First-principles data

r2SCAN on r2SCAN+rVV10 geometries gives an I atom (bonded to Hf, and to 2 Ir of the surface; one of 2 alike) of intact adsorbed HfI4 on p(2×2)-O/Ir(111) (0.25 ML, fcc hollow) (θ = 0.98 nm⁻²) (remark: partly dissociated, with a bond stretched by over 18%; at best metastable, as a reacted form is lower; a bond of the surface opens) a Bader effective charge of iodine in the ground state of -0.12 e, a Bader charge on I in the core-hole state, including the charge of the hole of 0.11 e, a Bader electrons gained by the adsorbate upon core-hole creation (overestimates the charge transfer) of 0.83 and a range (max − min) of I 3d5/2 shifts over like atoms in the initial-state approximation of 0.05 eV.

r2SCAN on r2SCAN+rVV10 geometries gives an I atom (in I3Ti; bonded to Ti, and to Al of the surface; one of 3 alike) of reacted TiI4 (split into I3Ti (on Al and O) and I (on Al)) on clean α-Al2O3(0001) (θ = 0.73 nm⁻²) (remark: other products may be lower; less sure, as electrons probably drifted into a level that the hole pulls down) a Bader charge on I in the core-hole state, including the charge of the hole of 0.06 e and a Bader electrons gained by the adsorbate upon core-hole creation (overestimates the charge transfer) of 0.24.